Ta4MnC3 (P63/mmc), (10-10) surface
functional: DFT-r2SCAN
surface energy: 2.4 J/m2

hexagonal BiHg3Se4I (0001) surface (P6_3mc, No. 186)
functional: DFT-r2SCAN
surface energy: 0.1 J/m2

GeTcO4 (P21/c), (23-1) surface
functional: DFT-r2SCAN
surface energy: 1.7 J/m2

rhombohedral CaPtW3O12 (01-12) surface (R-3, No. 148)
functional: DFT-r2SCAN
surface energy: 0.5 J/m2

triclinic K14(TeSe2)(PO4)4 (1-11) surface (P1, No. 1)
functional: DFT-r2SCAN
surface energy: 0.3 J/m2

trigonal NiZnP2 (01-12) surface (P-3m1, No. 164), without spin polarization
functional: DFT-r2SCAN
surface energy: 0.7 J/m2

orthorhombic Cr2Se2IBr (001) surface (Imm2, No. 44)
functional: r2SCAN+rVV10
surface energy: 0.4 J/m2

BaAl2I8 (P-4n2), (111) surface
functional: DFT-r2SCAN
surface energy: 0.1 J/m2

orthorhombic KNaMoO4 (301) surface (Pnma, No. 62)
functional: DFT-r2SCAN
surface energy: 0.3 J/m2

rhombohedral Al3SbTe3 (02-21) surface (R3m, No. 160)
functional: DFT-r2SCAN
remark: may be polar
surface energy: 0.4 J/m2

CoNbTe2 (P21/c), (100) surface
functional: r2SCAN+rVV10
surface energy: 0.2 J/m2

rhombohedral K2Sb2Te3 (11-26) surface (R-3m, No. 166)
functional: r2SCAN+rVV10
remark: perhaps lowered by a distortion
surface energy: 0.0 J/m2

monoclinic Th2HfO6 (311) surface (P2_1/c, No. 14)
functional: DFT-r2SCAN
remark: perhaps lowered by a distortion
surface energy: 1.0 J/m2

LiTaNb2N4 (Pnn2), (102) surface
functional: DFT-r2SCAN
surface energy: 2.5 J/m2

SrMn2ScAsO3 (I4mm), (101) surface
functional: DFT-r2SCAN
surface energy: 0.9 J/m2

hexagonal BaCl2 (10-11) surface (P6_3/mmc, No. 194)
functional: r2SCAN+rVV10
remark: perhaps lowered by a distortion
surface energy: 0.3 J/m2

rhombohedral CaFe2O4 (10-14) surface (R-3m, No. 166)
functional: DFT-r2SCAN
surface energy: 1.0 J/m2

orthorhombic InSn3Sb (015) surface (Imma, No. 74)
functional: r2SCAN+rVV10
surface energy: 0.6 J/m2

monoclinic CsFeSe2 (130) surface (C2/c, No. 15)
functional: r2SCAN+rVV10
surface energy: 0.3 J/m2

Zr3Re3Si2B (P-62m), (10-10) surface
functional: DFT-r2SCAN
surface energy: 2.6 J/m2

tetragonal Fe6CoRh2 (219) surface (I4/mmm, No. 139)
functional: DFT-r2SCAN
surface energy: 2.6 J/m2

orthorhombic Ca7Ni13 (010) surface (Pmna, No. 53)
functional: DFT-r2SCAN
surface energy: 0.9 J/m2

triclinic Cs4K4CrO5(N3)3F (10-2) surface (P1, No. 1), without spin polarization
functional: r2SCAN+rVV10
remark: perhaps lowered by a distortion
surface energy: 0.3 J/m2

Mg2(CH2O2N)(BO3) (P21), (001) surface
functional: r2SCAN+rVV10
surface energy: 0.5 J/m2

hexagonal HfMnSi (0001) surface (P-62m, No. 189)
functional: DFT-r2SCAN
surface energy: 2.3 J/m2

orthorhombic Ta3BN (023) surface (Cmcm, No. 63)
functional: DFT-r2SCAN
surface energy: 2.8 J/m2

monoclinic TiO2 (130) surface (C2/c, No. 15)
functional: DFT-r2SCAN
surface energy: 1.0 J/m2
expt.: TiO2 (rutile, P42/mnm): mean surface energy = 2.2 J/m² (anhydrous surface)

orthorhombic Mo2Re2H3 (010) surface (Pbam, No. 55)
functional: DFT-PBEsol
surface energy: 2.4 J/m2

monoclinic Cs2SrCdI6 (10-1) surface (P2_1/c, No. 14)
functional: r2SCAN+rVV10
surface energy: 0.2 J/m2

orthorhombic CsIBr2 (110) surface (Pnma, No. 62)
functional: r2SCAN+rVV10
surface energy: 0.2 J/m2

tetragonal Mn4Ir3Al (110) surface (P4/mmm, No. 123)
functional: DFT-r2SCAN
surface energy: 2.1 J/m2

hexagonal HgNi3O4 (10-11) surface (P6_3/mmc, No. 194)
functional: r2SCAN+U
remark: may be polar
surface energy: 1.3 J/m2